Simulation summary

## monoclinic HfO2 (space group P21/c), interstitial B, in its lowest form at each charge
r2SCAN results
remark: not checked against measurements
lowest principal value of the elastic dipole (positive if it expands the crystal) (charge +1, Fermi level at the valence band top): 1.8 eV
middle principal value of the elastic dipole (positive if it expands the crystal) (charge +1, Fermi level at the valence band top): 8.1 eV
highest principal value of the elastic dipole (positive if it expands the crystal) (charge +1, Fermi level at the valence band top): 9.5 eV

## 4H-SiC (space group P63mc), Ca on Si's site, in its lowest form at each charge
HSE06 results
remark: not checked against measurements
lowest principal value of the elastic dipole (positive if it expands the crystal) (charge -1, Fermi level at the valence band top): 18.6 eV
middle principal value of the elastic dipole (positive if it expands the crystal) (charge -1, Fermi level at the valence band top): 21.0 eV
highest principal value of the elastic dipole (positive if it expands the crystal) (charge -1, Fermi level at the valence band top): 21.4 eV

## AlN, P replacing N (P_N), minimum-energy configuration at every charge state
HSE06 results
remark: not checked against measurements
lowest principal value of the elastic dipole (positive if it expands the crystal) (charge 0): 19.6 eV
middle principal value of the elastic dipole (positive if it expands the crystal) (charge 0): 20.5 eV
highest principal value of the elastic dipole (positive if it expands the crystal) (charge 0): 20.5 eV

## α-quartz SiO2 (space group P3221), interstitial Ag, in its lowest form at each charge
DD-r2SCAN results
remark: the supercell may bias an open shell's anisotropy; not checked against measurements
lowest principal value of the elastic dipole (positive if it expands the crystal) (charge +2, Fermi level at the valence band top): -0.8 eV
middle principal value of the elastic dipole (positive if it expands the crystal) (charge +2, Fermi level at the valence band top): -0.3 eV
highest principal value of the elastic dipole (positive if it expands the crystal) (charge +2, Fermi level at the valence band top): 5.8 eV

## Ru, substitutional Si (Si_Ru)
PBEsol results
remark: this method missed its lab check
lowest principal value of the elastic dipole (positive if it expands the crystal): -2.5 eV
middle principal value of the elastic dipole (positive if it expands the crystal): -2.5 eV
highest principal value of the elastic dipole (positive if it expands the crystal): -0.5 eV

## GaAs, complex of a vacant As site and a vacant Ga site (Va_As–Va_Ga), minimum-energy configuration at every charge state
DD-r2SCAN results
lowest principal value of the elastic dipole (positive if it expands the crystal) (charge -2, Fermi level at the valence band top): -18.2 eV
middle principal value of the elastic dipole (positive if it expands the crystal) (charge -2, Fermi level at the valence band top): -8.7 eV
highest principal value of the elastic dipole (positive if it expands the crystal) (charge -2, Fermi level at the valence band top): -6.9 eV

## β-Ga2O3 (space group C2/m), Te on O's site, in its lowest form at each charge
r2SCAN results
remark: not checked against measurements
lowest principal value of the elastic dipole (positive if it expands the crystal) (charge 0): 24.2 eV
middle principal value of the elastic dipole (positive if it expands the crystal) (charge 0): 24.6 eV
highest principal value of the elastic dipole (positive if it expands the crystal) (charge 0): 34.3 eV

## MgO (space group Fm-3m), N on O's site next to a vacancy of O, in its lowest form at each charge
HSE06 results
remark: not checked against measurements
lowest principal value of the elastic dipole (positive if it expands the crystal) (charge +1, Fermi level at the valence band top): 5.4 eV
middle principal value of the elastic dipole (positive if it expands the crystal) (charge +1, Fermi level at the valence band top): 8.4 eV
highest principal value of the elastic dipole (positive if it expands the crystal) (charge +1, Fermi level at the valence band top): 9.1 eV

## hexagonal La2O3 (space group P-3m1), interstitial Hf, in the lowest form on its migration path
HSE06 results
remark: not checked against measurements
lowest principal value of the elastic dipole (positive if it expands the crystal) (charge +4, Fermi level at the valence band top): 13.5 eV
middle principal value of the elastic dipole (positive if it expands the crystal) (charge +4, Fermi level at the valence band top): 14.7 eV
highest principal value of the elastic dipole (positive if it expands the crystal) (charge +4, Fermi level at the valence band top): 39.1 eV

## CuAu-type In0.5Ga0.5As, complex of Sb replacing As and a vacant As site (Sb_As–Va_As), alloy with ordered site occupancies, in the most stable geometry found along its diffusion pathway
r2SCAN results
remark: a rival form or path lies close; not checked against measurements
lowest principal value of the elastic dipole (positive if it expands the crystal) (charge +1, Fermi level at the valence band top): -6.0 eV
middle principal value of the elastic dipole (positive if it expands the crystal) (charge +1, Fermi level at the valence band top): 1.2 eV
highest principal value of the elastic dipole (positive if it expands the crystal) (charge +1, Fermi level at the valence band top): 8.8 eV

## ordered Hf0.5Zr0.5O2 (space group Pc, no. 7), Mn replacing Hf (Mn_Hf), atomically ordered alloy, global-minimum geometry for each charge state q
DD-r2SCAN results
remark: the supercell may bias an open shell's anisotropy; not checked against measurements
lowest principal value of the elastic dipole (positive if it expands the crystal) (charge -1, Fermi level at the valence band top): -7.7 eV
middle principal value of the elastic dipole (positive if it expands the crystal) (charge -1, Fermi level at the valence band top): -4.1 eV
highest principal value of the elastic dipole (positive if it expands the crystal) (charge -1, Fermi level at the valence band top): 4.0 eV

## cubic diamond (C), Cr interstitial (Cr_i), ground-state configuration along the migration path
PBEsol results
remark: a rival form or path lies close; the same calculation in r2SCAN missed its lab check
lowest principal value of the elastic dipole (positive if it expands the crystal) (charge 0): 24.1 eV
middle principal value of the elastic dipole (positive if it expands the crystal) (charge 0): 46.8 eV
highest principal value of the elastic dipole (positive if it expands the crystal) (charge 0): 72.5 eV